Simulation summary

Within r²SCAN, Mg2ScO2(PO4) (C2/c) is found to have a scandium 3d occupation number per atom of 1.2, a Sc 3d-band center vs. VBM (occupied states) of -2.27 eV, a phosphorus 3p occupation number per atom of 1.0, a P 3p-band center vs. VBM (occupied states) of -5.44 eV, an oxygen 2p occupation number per atom of 5.2 and an O 2p-band center vs. VBM (occupied states) of -2.25 eV.

Within r²SCAN, SrAu2Ga3 (C2/m) is found to have a gold 5d occupation number per atom of 9.6, an Au 5d-band center vs. EF (occupied states) of -5.21 eV, a gallium 4s occupation number per atom of 1.4, a Ga 4s-band center vs. EF (occupied states) of -6.11 eV, a gallium 4p occupation number per atom of 2.2 and a Ga 4p-band center vs. EF (occupied states) of -3.37 eV.

Within r2SCAN+rVV10, C12H8CuN10 (P2_1/c) is found to have a copper 3d occupation number per atom of 9.2, a Cu 3d-band center vs. VBM (occupied states) of -2.12 eV, a carbon 2p occupation number per atom of 2.4, a C 2p-band center vs. VBM (occupied states) of -5.33 eV, a nitrogen 2p occupation number per atom of 3.7 and a N 2p-band center vs. VBM (occupied states) of -3.94 eV.

BaRh2Cu (R3m) was studied in r²SCAN, where its barium 5p occupation number per atom equals 6.0, its Ba 5p-band center vs. EF (occupied states) equals -13.54 eV, its rhodium 4d occupation number per atom equals 8.4, its Rh 4d-band center vs. EF (occupied states) equals -2.42 eV, its copper 3d occupation number per atom equals 9.7 and its Cu 3d-band center vs. EF (occupied states) equals -2.73 eV.

La2Co2O3Se2 (I4/mmm) was studied in r²SCAN, where its lanthanum 5d occupation number per atom equals 1.2, its La 5d-band center vs. VBM (occupied states) equals -3.56 eV, its lanthanum 4f occupation number per atom equals 0.2, its La 4f-band center vs. VBM (occupied states) equals -2.66 eV, its cobalt 3d occupation number per atom equals 7.4 and its Co 3d-band center vs. VBM (occupied states) equals -2.55 eV.

ZnAu2Cl8 (C2/c) was studied in r2SCAN+rVV10, where its zinc 3d occupation number per atom equals 10, its Zn 3d-band center vs. VBM (occupied states) equals -5.26 eV, its gold 5d occupation number per atom equals 9.0, its Au 5d-band center vs. VBM (occupied states) equals -3.67 eV, its chlorine 3p occupation number per atom equals 5.4 and its Cl 3p-band center vs. VBM (occupied states) equals -1.96 eV.

LaMg3In4 (P4/mmm) was studied in r²SCAN, where its indium 5p occupation number per atom equals 2.5 and its In 5p-band center vs. EF (occupied states) equals -2.59 eV.

Within r2SCAN+rVV10, K2PuS3 (C2/m) is found to have a potassium 3p occupation number per atom of 6.0, a K 3p-band center vs. VBM (occupied states) of -13.01 eV, a plutonium 6d occupation number per atom of 2.4, a plutonium 5f occupation number per atom of 5.0, a Pu 5f-band center vs. VBM (occupied states) of -1.26 eV and a sulfur 3p occupation number per atom of 4.7.

Within r2SCAN+U, CaLaMnMoO6 (Pc) is found to have a lanthanum 5d occupation number per atom of 1.2, a La 5d-band center vs. VBM (occupied states) of -4.34 eV, a lanthanum 4f occupation number per atom of 0.2, a La 4f-band center vs. VBM (occupied states) of -3.26 eV, a manganese 3d occupation number per atom of 5.1 and a Mn 3d-band center vs. VBM (occupied states) of -2.77 eV.

Within r²SCAN, Zr2Ru3Si4 (C2/c) is found to have a zirconium 4d occupation number per atom of 3.1, a Zr 4d-band center vs. EF (occupied states) of -2.97 eV, a ruthenium 4d occupation number per atom of 7.5, a Ru 4d-band center vs. EF (occupied states) of -3.29 eV, a silicon 3p occupation number per atom of 2.7 and a Si 3p-band center vs. EF (occupied states) of -4.48 eV.

Within r²SCAN, CePdF6 (P-31c) is found to have a cerium 5d occupation number per atom of 1.1, a Ce 5d-band center vs. VBM (occupied states) of -4.20 eV, a cerium 4f occupation number per atom of 0.8, a Ce 4f-band center vs. VBM (occupied states) of -2.66 eV, a palladium 4d occupation number per atom of 8.2 and a Pd 4d-band center vs. VBM (occupied states) of -1.53 eV.

Within r2SCAN+U, BaEr2CuO5 (Pnma) is found to have an oxygen 2p occupation number per atom of 5.1 and an O 2p-band center vs. VBM (occupied states) of -1.98 eV.